Simulation summary

When the (010) surface of CrIrNi [P21/m] (8.3 Å film) is calculated with PBEsol, the density of states within about 0.2 eV of the Fermi level is 1.006 states/eV per atom. We ran HSE06 on a neutral vacant Sc site (site 1 of 2) in Sc$_{5}$In$_{3}$N$_{8}$ [No. 47] (32-atom simulation cell, with respect to the elemental phases) (remark: doubtful: it includes the strain energy of another functional's geometry) and found that its defect formation energy is 11.01 eV. We ran r2SCAN+rVV10 on Hf$_{4}$Zr$_{4}$Ir$_{4}$CoNi$_{3}$ [No. 215] (remark: doubtful: it includes the strain energy of another functional's geometry) and found that its energy of mixing from HfZrIrCo and HfZrIrNi in the F-43m structure is 1.190 meV/atom. We ran DD-r2SCANH on Rb2CdZn2S4 [C2/m] and found that its calculated widest gap near the Fermi level is 3.803 eV and its calculated gap between filled and empty levels is 3.803 eV. When Pd-site Zn in VPd$_{12}$ [No. 204] (1/24 substitution) is calculated with r2SCAN+SOC, the substitution energy is -1.22 eV. When K substituting for Ba in BaLaF5 [C2/c] (1 in 6) is calculated with HSE06, the calculated widest gap near the Fermi level is 9.081 eV, the calculated gap between filled and empty levels is 0.000 eV, the net spin moment of the cell is 1 μB and the largest spin moment on one atom is 0.083 μB. We ran MACE-MPA-0 (machine-learned potential) on the (110) surface of CaZnIn4 [Cmcm] (4.3 Å film) and found that its surface energy is 0.52 J/m². When Ga-site Te in gallium(II) sulfide [No. 166] (1/14 substitution) is calculated with r2SCAN+rVV10, the net spin moment of the cell is 1 μB and the largest spin moment on one atom is 0.308 μB. We ran r²SCAN on KScSe$_{2}$ [No. 166] and found that its energy of formation is -1.89 eV per atom. We ran PBEsol on Zr-site Nb (14-fold site) in Zr$_{3}$Sb$_{4}$ [No. 139] (1/15 substitution) and found that its substitution energy is 1.45 eV. When Cu substituting for Ca in Ca2Al2O5 [Ima2] (1 in 8) is calculated with r2SCAN+D3(BJ) (remark: doubtful), the calculated widest gap near the Fermi level is 2.854 eV. When a (001) film of Ti$_{3}$Ni (thickness ≈ 8 Å) is calculated with r²SCAN, the calculated band gap is 0.00 eV.